{"formula": "gas-phase dissociative ionization e⁻ + SiCl3(StBu) → SiCl2(StBu)⁺ + Cl + 2 e⁻", "xc": "PBE0-D3(BJ)//ωB97X-D3(BJ)", "remark": "not checked against measurements", "thermochemical onset at 0 K [eV]": 11.38}
{"formula": "process HNO(g) + e⁻ → NO(g) + H⁺(g) + 2e⁻", "xc": "B2GP-PLYP-D3(BJ)//ωB97X-D3(BJ)", "remark": "not checked against measurements", "thermochemical onset at 0 K [eV]": 15.41}
{"formula": "gas-phase dissociative electron attachment e⁻ + InF3(PMe3) → InF3⁻ + PMe3", "xc": "PBE0-D3(BJ)//ωB97X-D3(BJ)", "remark": "not checked against measurements", "thermochemical onset at 0 K [eV]": -0.79}
{"formula": "ion-pair production in the gas phase (e + (CH2SiH3)2 → SiH3CH2CH2SiH2⁺ + H⁻ + e)", "case": "parent molecule: 1,4-disilabutane", "xc": "ωB97M-V//ωB97X-D3(BJ)", "remark": "not checked against measurements", "thermochemical onset at 0 K [eV]": 9.32}
{"formula": "process GeH4(g) + e⁻ → GeH3(g) + H⁺(g) + 2e⁻", "xc": "r²SCAN-D4//ωB97X-D3(BJ)", "remark": "not checked against measurements", "thermochemical onset at 0 K [eV]": 17.08}
{"formula": "the gas-phase ion-pair formation e⁻ + SH(OEt) → S(OEt)⁺ + H⁻ + e⁻", "xc": "r²SCAN-D4//ωB97X-D3(BJ)", "remark": "not checked against measurements", "thermochemical onset at 0 K [eV]": 10.96}
{"formula": "gas-phase negative ion formation via e⁻ + WCl5(OH) → WCl4(OH)⁻ + Cl", "xc": "r²SCAN-D4//ωB97X-D3(BJ)", "remark": "not checked against measurements", "thermochemical onset at 0 K [eV]": -0.44}
{"formula": "dissociative electron attachment to gas-phase GaF2I yielding I⁻ and GaF2", "xc": "r²SCAN-D4//ωB97X-D3(BJ)", "remark": "not checked against measurements", "thermochemical onset at 0 K [eV]": -0.10}